thortveitite-type Sc$_2$Ge$_2$O$_7$ / HISS / theoretical widest gap near the Fermi level 7.424 eV / theoretical gap between filled and empty levels 7.424 eV
In7N6As in P1, O substituting for N (site 3 of 6), 1 in 12 / DFT (PBEsol) / substitution energy -2.21 eV
Sr$_2$NiO$_3$Cl in P4/nmm / HISS / theoretical band gap 0.00 eV
Ti$_2$CoCu$_3$Al$_2$ in Pm, In-on-Al substitution ($\mathrm{In_{Al}}$) (5-fold site), doped with 12.5% indium / OFR2 / density of states within about 0.4 eV of the Fermi level 0.678 states/eV per atom
WCoPt2 in Cmcm / DFT (PBEsol) / formation energy -0.21 eV/atom
(010) MgPb$_2$SSe$_2$ surface in Imm2, t$_{film}$ = 8.8 Å / DFT (PBEsol) / surface energy 0.29 J/m2
LaRuFeP2 in I-4m2, (100) surface, 7.8 Å film / HISS / work function 4.20 eV
(110) RhCo$_2$Ni surface in P4mm, t$_{film}$ = 3.6 Å / rMS-RPBEl / work function 4.47 eV
Rb2AgVSe4 in Fddd, (100) surface, 4.4 Å film / hybrid DFT (HSE06) / largest spin moment on one atom 2.599 μB
(110) Ir$_2$CoZn surface in P4mm, t$_{film}$ = 5.7 Å / DFT (r2SCAN) / density of states within about 0.2 eV of the Fermi level 0.777 states/eV per atom / spin polarisation near the Fermi level -0.82 % / largest spin moment on one atom 1.914 μB
MgPbSnS3 in P3m1 / DFT (PBEsol) / volume 22.4 Å³/atom
Ta$_2$Ni$_3$Zn in P6$_3$/mmc / DFT (PBEsol) / volume 12.9 Å³/atom